- Au₂BaP₄ (I4/mmm, no. 139): HSE calculated band gap E_g 0.00 eV
- IrNaK₂H₆ (Fm3̄m, no. 225), -0.8% (110) biaxial strain: TPSS calculated band gap E_g 2.79 eV
- AcK₂SbSe₄ (P2/m, no. 10): HSE calculated band gap E_g 1.80 eV
- Sn₃Pb₃S₂Se₄ (P3̄m1, no. 164), [11̄00] axis strained uniaxially by +2.25%: GGA-PBEsol calculated band gap E_g 0.00 eV
- ordered Sn₀.₂₅Si₀.₇₅ (P3̄m1, no. 164), P = 1.5 GPa: HSE calculated band gap E_g 0.44 eV
- AlAu₄ (I4/m, no. 87): GGA-PBEsol calculated band gap E_g 0.00 eV [experiment: AlAu4 (P213): band gap 0 eV (a metal, no gap)]
- ordered Ge₀.₁Si₀.₉ (R3m, no. 160): HSE calculated band gap E_g 1.07 eV
- ordered In₀.₅Ga₀.₅As₀.₇₅P₀.₂₅ (C2, no. 5): r2SCANh calculated band gap E_g 1.13 eV
- BeZnS2 (R3m), -1.6% biaxial strain in the (0001) plane: r²SCAN calculated band gap E_g 3.10 eV
- Ge2Si3C3 (P3m1), +4.5% shear strain between [11-20] and [1-100]: GFN1-xTB (tight binding) calculated band gap E_g 0.00 eV
- Pt₃Rb₂Te₄ (Fmmm, no. 69): HSE calculated band gap E_g 1.45 eV
- PbZrY (P4/nmm, no. 129): optB88-vdW calculated band gap E_g 0.00 eV
- ordered Ac₂Se₁.₅S₀.₅Te (Cm, no. 8), [010] axis strained uniaxially by -0.5%: r²SCAN calculated band gap E_g 2.39 eV
- SiS₂ (P3₂21, no. 154), P = 4.5 GPa: HISS calculated band gap E_g 3.70 eV
- La2Mn2O3Te2 (Immm): M06-2X calculated band gap E_g 4.97 eV
- In₂BiRbI₆ (R3, no. 146): HISS calculated band gap E_g 2.62 eV